r²SCAN run on TiCuAl (Cmcm) finished: net magnetization = 0.078 T, P(EF) = 3 %
r2SCAN+rVV10 run on RbCuIrBr₆ (C2) finished: net magnetization = 0.041 T